Computed values

Calculations on Y2Pd4P3 in I-4m2 with r2SCAN yield an enthalpy of formation of -1.1 eV atom⁻¹.

With r²SCAN+rVV10, we obtain for Na3VO4 in Pmn2_1 a cell volume per atom of 14 Å3/atom.

Calculations on a Vac_Cu^0 center in SrPdCu in Pnma with r2SCAN yield a change in net magnetic moment per vacancy of 0.00 μ_B.

With r2SCAN, we obtain for Dy2CuGe2O8 in Cm a density ρ of 7.14 g/cc and an energy above the convex hull of competing phases of 7 meV/atom.

With r2SCAN, we obtain for Pd3Se2 in Cmcm a shear modulus G of 30 GPa and an elastic modulus (E) of 85 GPa.

Calculations on ScHf2N3 in P-3m1 with PBEsol yield a cell volume per atom of 11 Å3/atom.

With r²SCAN+rVV10, we obtain for MgCuAl3 in Pmma a net spin moment of 0.0 μB/atom.

Calculations on the (110) surface of Cu4CdZnSn2S8 in P-42m with r2SCAN yield a surface energy per unit area of 0.5 J m-2.